Computed values

Formula, Space group, Case, Theory, Result
Ag2ScGaSe4, I-4, -, r2SCAN+rVV10 and r2SCAN, position of the strongest Raman peak 169 1/cm; percentage share of the strongest Raman line in the spectrum's area 47; scattering efficiency of the most intense Raman band 2900 ×10⁻⁹ per cm per sr; total Raman scattering efficiency S 6300 ×10⁻⁹ per cm per sr; orientationally averaged clamped-ion permittivity 6.95
BaYCuTeSe2, "Cmcm, #63", electrons in the conduction band, HSE06+SOC, absolute Seebeck coefficient S(T = 300 K) at doping level N = 1e+18 cm⁻³ -433 μV/K; absolute Seebeck coefficient S(T = 300 K) at doping level N = 1e+19 cm⁻³ -240 μV/K; absolute Seebeck coefficient S(T = 300 K) at doping level N = 1e+20 cm⁻³ -83 μV/K